Simulation summary

r²SCAN+rVV10 predicts that orthorhombic manganese chromate (MnCrO4) in Cmmm, no. 65 has an E_f of -2.14 eV per atom.

PBEsol predicts that monoclinic ordered CuFeTe0.5Se0.5S in C2, no. 5 has an E_f of -0.19 eV per atom.

r2SCAN predicts that NiRh2Sn2 in P-6m2 has an E_f of -0.32 eV per atom.

PBE predicts that tetragonal MnFe2F9 in P4/mmm, no. 123 has an E_f of -2.25 eV per atom.

r2SCAN gives LiAlSiI8 in P213 an E_f of -0.72 eV per atom.

r2SCAN predicts that orthorhombic MnFeP2 in Pmc2_1, no. 26 has an E_f of -0.50 eV per atom.

r²SCAN+rVV10 gives tetragonal Tl4CaBr6 in P4/mnc, no. 128 an E_f of -1.32 eV per atom.

HSE06 predicts that BiGa2OF7 in Imm2 has an E_f of -2.49 eV per atom.

r2SCAN gives orthorhombic Re2NiBe2Si in Cmcm, no. 63 (spin-restricted) an E_f of -0.42 eV per atom.

PBE gives orthorhombic Cr2AlB2 in Pmmn, no. 59 an E_f of -0.43 eV per atom.

PBE predicts that rhombohedral LiMg2Ni3 in R-3m, no. 166 has an E_f of -0.16 eV per atom.

r2SCAN predicts that YHfO2N in Cm has an E_f of -3.09 eV per atom.

r²SCAN+rVV10 predicts that trigonal Hf3Ta4C6Cl2 in P-3m1, no. 164 has an E_f of -1.09 eV per atom.

r²SCAN+U gives monoclinic V2OF3 in P2_1, no. 4 an E_f of -2.91 eV per atom.

r2SCAN gives Ni3SnP6 in C2/c an E_f of -0.32 eV per atom.

PBE predicts that GdS2 in P21/c has an E_f of -1.75 eV per atom.